compound; symmetry; functional; result
LuAu4In; Cmmm; r²SCAN; "λ_e-ph 0.408; electronic mean free path at T = 300 K 9.193 nm"
CsHS; P2_1/m; r²SCAN; atomic volume 31.1 Å3/atom